| Crystal | Symmetry | System | Method | Remark | Activation energy for net-transport (not tracer) diffusion of Ti along the b axis at 300 °C [eV] | lg D of Ti parallel to b at 100 °C, mass-transport diffusivity rather than tracer diffusivity, D in cm² s⁻¹ | lg D of Ti parallel to b at 300 °C, mass-transport diffusivity rather than tracer diffusivity, D in cm² s⁻¹ | lg D of Ti parallel to b at 400 °C, mass-transport diffusivity rather than tracer diffusivity, D in cm² s⁻¹ |
|---|---|---|---|---|---|---|---|---|
| titanium disilicide | Cmcm, #63 | 0.2 atomic percent excess silicon | RPBE + transition-state theory with r2SCAN vibrations | the same calculation in r2SCAN missed its lab check on diffusion in compounds; leaves out a mechanism that could be faster; a lower path may exist | 4.21 | -56.0 | -36.2 | -30.7 |